When monoclinic Li2InAlSe2S2 (C2) is calculated with DFT-LDA, the mixing energy relative to Li2InAlSe4 and Li2InAlS4 in the I-4 structure is 3.049 meV/atom.
When triclinic Li2InAlSe3S (P1) is calculated with hybrid DFT (HSE06) (remark: doubtful: it includes the strain energy of another functional's geometry), the mixing energy relative to Li2InAlSe4 and Li2InAlS4 in the I-4 structure is 2.791 meV/atom.